## hydroxylated wz-ZnO(0001) (5.6 μ-OH nm⁻²), surface Zn atom (bonded to 4 O; 1.3 Å below the adsorbate-free surface's top heavy atom) beside intact adsorbed iPrOH, θ = 0.92 nm⁻²
r2SCAN ΔSCF on r2SCAN+rVV10 geometries results
remark: the slab has an unscreened polarization field; the slab's own field lowers the top's lines by roughly 0.2 eV against the substrate's; its calibration, in a metal, may not carry over; at best metastable, as a reacted form is lower; a bond of the surface opens
core-level Zn 2p3/2 binding energy (from the vacuum level of the adsorbate-free surface, calibrated to one measured line): 1024.73 eV

## TiN(111), with a full layer of NH in the places of the next N, Zn atom (in C2H5Zn; bonded to C, and to 3 N of the surface) of the adsorbed product of the step N-H* + ZnEt2 → N-ZnEt* + C2H6, coverage 1.08 per nm²
PBEsol ΔSCF on r2SCAN+rVV10 geometries results
remark: its lab check passed, but had no case like this; an idealized termination; its calibration, in a metal, may not carry over; the product may have lower forms; the hole is probably overscreened in this small cell
core-level Zn 2p3/2 binding energy (from the Fermi level, calibrated to one measured line): 1021.69 eV